Computed values

At the DFT (r2SCAN) level, rhombohedral ordered ZnS₀.₆Te₀.₄ (space group R3m) shows a formation energy per atom of -0.75 eV atom⁻¹. According to r²SCAN+rVV10, monoclinic ZrTi₂S₂Se₄ (space group C2) has a G_VRH of 24.88 GPa, a VRH Young's modulus of 60.79 GPa and a Poisson's ratio (Voigt–Reuss–Hill average) of 0.222. According to PET-OMAD-S (machine-learned potential), trigonal TiWAu (space group P3̄m1) has a c44 of 51.57 GPa, a Poisson's ratio (Voigt–Reuss–Hill average) of 0.386, a v_L (polycrystal) of 4.128 km/s, a shear sound speed (polycrystalline) of 1.777 km/s and an elastic Debye temperature θ_D of 237.6 K. According to DFT (r2SCAN), orthorhombic Li₃Rh₆SiGe₂ (space group Immm) has an electronic density of states near the Fermi level (within about 0.4 eV) of 0.249 states/eV per atom, a frequency of the highest optical mode at Γ in the computed cell of 477.2 cm-1 and a ΔE_mix vs. Fm3̄m LiRh₂Ge and Fm3̄m LiRh₂Si of 1.900 meV/atom.